DFT results

Q: What does r2SCAN give for molecular O₂ at an interstitial site in a-In-Zn-O (In:Zn atomic ratio 2:1) (q = 0, O₂ (triplet), no M–O bonds (M = metal)) (remark: a learned potential made the glass)?
A: The O-O bond length is 1.214 Å, the highest harmonic wavenumber of the defect's atoms, with the host held is 1493 cm-1 and the mean Bader charge of that O is -0.07 e.